Computed values

According to SevenNet-0 (machine-learned potential), orthorhombic Cr₂Fe₃Sn₃ (space group Pmmm) (remark: without LO-TO splitting) has a highest phonon wavenumber at q = 0 (without LO–TO splitting) of 223 cm⁻¹.
According to GGA-PBEsol, tetragonal Ga₂S₂Te (space group I4₁md) (-3% biaxial strain in the (110) plane) (remark: doubtful: two programs disagree under PBEsol) has a strain energy of 8.748 meV/atom.
At the GGA-PBEsol level, tetragonal CuGa₂SbSe₂ (space group I4̄m2) shows a reflectance at 589 nm of 33.09 %, an index of refraction at 589 nm of 3.574, an imaginary refractive index (589 nm) of 0.666, an index of refraction at 193 nm of 1.361 and an imaginary refractive index (193 nm) of 2.262.
At the HSE level, rhombohedral Ti₂SiN (space group R3̄m) shows a cell volume per atom of 12 Å3/atom.
At the GGA-PBEsol level, monoclinic Ti₃Te₄ (space group C2/m) (at 4.5 GPa) shows a cell volume per atom of 22 Å3/atom.
According to GGA-PBEsol, cubic MnRuFeAl (space group F4̄3m) (remark: not the ground state) has a formation energy from the elements of -0.3 eV/atom.
At the r²SCAN level, rhombohedral Pb₇SSe₄Te₂ (space group R3̄m) shows an a of 4.420 angstrom, a unit-cell parameter c of 75.72 angstrom, a volumetric mass density of 7.984 g/cc, a mean NN distance of 3.100 angstrom, a d_min(Pb–first shell) of 3.028 angstrom and a first-shell Pb bond distance (max.) of 3.235 angstrom.
According to GGA-PBEsol, orthorhombic Cd₄LaZn (space group Pmma) (on the lattice of Mg4LaZn) has a mean density of states in a window of roughly ±0.4 eV centred on E_F of 0.420 states/eV per atom.